TaNbO4 (P21/c, no. 14) by RPBE -> E_form -2.52 eV atom⁻¹
SnOHCl (Pmm2) by PBE -> E_form -0.95 eV atom⁻¹
TiV2Si6 (C222, no. 21) by SCAN (remark: doubtful: it includes the strain energy of another functional's geometry) -> E_form -0.46 eV atom⁻¹
Mn2Al2PbSn (P4mm, no. 99) by MS2 (remark: doubtful: it includes the strain energy of another functional's geometry) -> E_form 0.00 eV atom⁻¹
LiCr3Al8O17 (Cm, no. 8) by PBE+U -> E_form -3.06 eV atom⁻¹
ScNbSe3 (R-3, no. 148) by PBE -> E_form -1.20 eV atom⁻¹
ZrSi5N8 (I-4, no. 82) by PBEsol -> E_form -1.11 eV atom⁻¹
NbOSe (Cmmm, no. 65) by WC (remark: doubtful: it includes the strain energy of another functional's geometry) -> E_form -1.55 eV atom⁻¹